DFT results

- amorphous InGaZnO4, O atom (of a hydroxyl; neighbours Ga at 1.85 Å (which has 4 O), Ga at 2.01 Å (6 O); H at 1.006 Å; 1.01 Å from the defect) at interstitial H (charge -1; as a hydroxyl; nearest metals Ga at 2.2 Å, Ga at 2.5 Å, Ga at 2.7 Å, Zn at 2.8 Å and In at 3.0 Å): LAK on r2SCAN geometries (remark: such values missed their lab check; a learned potential made the glass; metals trap two of the electrons, and in HSE06 such forms are almost never as stable as charge +1; includes a lasting rearrangement of the glass) ¹⁷O C_Q 5.54 MHz, quadrupole asymmetry parameter η 0.26
- (0001)-oriented α-Al2O3 with a hydroxylated surface, 15.3 bridge-bonded OH per nm², reaction O-H* + O-SiH3* → (O)2SiH2* + H2 (later ligand exchange; following O-H* + SiH3(NiPr2) → O-SiH3* + HNiPr2; the grafted Si is bonded to one O of the surface), 1.37 nm² surface cell: HSE06-D3(BJ)//r2SCAN+rVV10 (remark: r2SCAN+rVV10 missed its lab check on barriers) forward activation energy 1.37 eV, reverse activation energy from the adsorbed products 1.70 eV
- elementary step CHCHCHC* → CHCHC* + CH* on Ru(0001) at an O precoverage of 11.8 nm⁻², surface cell area 1.02 nm²: RPBE//rev-vdW-DF2 (remark: not checked against measurements; the layer rearranges into a higher form than its reference, and a lower one may exist) reaction energy relative to isolated adsorbed species, without coadsorbate interactions 0.22 eV
- pair of neutral Mg and Zn atoms in vacuum, lowest state found, referenced to the free atoms: scalar-relativistic MP2 (remark: not checked against measurements) pair potential V(r) at r = 1.8 Å 4.184 eV, pair potential V(r) at r = 2 Å 2.275 eV, pair potential V(r) at r = 2.2 Å 1.209 eV, pair potential V(r) at r = 2.4 Å 0.623 eV, pair potential V(r) at r = 2.6 Å 0.304 eV, pair potential V(r) at r = 2.8 Å 0.133 eV
- V_O with added S near the a-SiO2/a-InGaZnO4 interface (model 2), depth in a-InGaZnO4 = 0.5 Å, relative to interface 1: DFT-r2SCAN (remark: one site in one model; includes a wider rearrangement of the stack; a lower structure may be missing; not checked against measurements) passivation reaction energy (negative if exothermic) exchanging atoms with orthorhombic S8 (Fermi level at mid-gap of amorphous InGaZnO4) -0.22 eV, passivation reaction energy (negative if exothermic) from H2S, releasing H2, Fermi level at mid-gap of amorphous InGaZnO4 0.06 eV
- H2S on α-cristobalite SiO2 (101) with 4.9 NH2 per square nanometre, molecularly adsorbed at 0.61 per nm²: RPBE-D3//r2SCAN+rVV10 (remark: not checked against measurements; the surface is metastable, as it has a lower form) E_ads (negative for stable adsorption) -0.46 eV
- near-interface V_O, SiO2 on the polar faces of GaN, interface 1 between GaN (Ga face, (0001)) and amorphous SiO2, 5.8 Å into the SiO2, 2 Si nearest neighbours: TASK (remark: one site in one model; not converged with the cell's size; the same calculation in HSE06 missed its lab check) ε(+2/0) − E_VBM, GaN 2.10 eV
- first-order saddle point along the gas-phase silylation pathway from WCl5 + SiHCl3 to W(SiCl3)Cl4 + HCl, S = 1/2 pathway: ωB97X-V forming H–Cl bond length 1.53 Å, forming-bond H-Cl Mayer BO 0.47
- reaction Al(CH3CH(CH2)CH3)* + H* → Al* + CH3CH(CH3)CH3* on Al-terminated RuAl(100): harmonic transition-state theory on optB88-vdW//rev-vdW-DF2 (remark: the same calculation in rev-vdW-DF2 missed its lab check on barriers; a lower minimum lies just before the saddle) log10 of the forward rate coefficient in s⁻¹ per surface site at 200 °C, for unit coverages of the reactants -1.6, log10 of the forward rate coefficient in s⁻¹ per surface site at 300 °C, for unit coverages of the reactants 1.0, log10 of the forward rate coefficient in s⁻¹ per surface site at 400 °C, for unit coverages of the reactants 2.8
- β-trisilicon tetranitride, pair made of a nitrogen-site vacancy and magnesium on the silicon site, charge-state-specific ground-state geometry: DFT-HSE06 (remark: not checked against measurements) (+1/-1) thermodynamic transition level above the valence band edge 1.30 eV, shift per unit pressure of the (+1/-1) defect level measured from the valence band edge, E_T − E_V -24 meV/GPa, d(E_C − E_T)/dp, +1/-1 level 38 meV/GPa
- diamond cubic Si [Fd-3m], Au on Si's site next to interstitial C, charge -2, spin 1/2, about Cs symmetry, nucleus: C with 3 Si at 1.81 to 1.86 Å, part of the defect and with the most spin: DFT-HSE06 ¹³C Fermi contact term a 52.2 MHz, b(¹³C) (where A∥ = a + 2b) 44.7 MHz, atomic spin population (Voronoi partitioning) 0.514 electrons, net s-electron spin within the atom's projector augmented-wave sphere 0.016 electrons, site-projected net spin of p character (PAW sphere) 0.256 electrons
- SF6 on fluorinated monoclinic HfO2(-111) with 18.3 F/nm², molecularly adsorbed at 0.76 per nm²: r2SCAN+rVV10 (remark: the surface is metastable, as it has a lower form) slab deformation energy 0.02 eV, adsorbate strain energy (distortion/interaction analysis) 0.01 eV, interaction energy of the deformed adsorbate and surface -0.39 eV, dispersion component of the adsorption energy from the nonlocal correlation functional -0.28 eV